Computed values

Na2 O6 Sn1 Te1 (space group R-3); CAM-B3LYP+SOC; calculated direct gap E$_{g}$,dir 5.963 eV; arithmetic mean of the Voigt and Reuss shear moduli 85.15 GPa; VRH Young's modulus 218.0 GPa; elastic stiffness constant C$_{11}$ 308.7 GPa; elastic stiffness constant C$_{12}$ 105.2 GPa; elastic stiffness constant C$_{13}$ 98.66 GPa
CsBeP (cesium beryllium phosphide) (space group P6$_{3}$/mmc); DFT (PBEsol) (remark: doubtful); one-third of the trace of the high-frequency dielectric tensor 8.167; direction-averaged lattice contribution to the thermal conductivity at 300 K 11.43 W/mK; κ$_{ph}$(300 K) perpendicular to the c axis 14.69 W/mK; average lattice thermal conductivity of the isotopically pure crystal at 300 K 11.43 W/mK; static refractive index n(0) averaged over directions 2.858
ordered Cs$_{0.5}$K$_{0.5}$InCl$_{3}$ (space group R3); WC (remark: doubtful: it includes the strain energy of another functional's geometry); ΔH$_{mix}$ relative to KInCl$_{3}$ (R3) and CsInCl$_{3}$ (R3) 3.395 meV atom⁻¹
BaSrInGaAl2 (space group Imm2); r²SCAN+D3(BJ)+SOC (remark: doubtful: it includes the strain energy of another functional's geometry); formation energy -0.4 eV per atom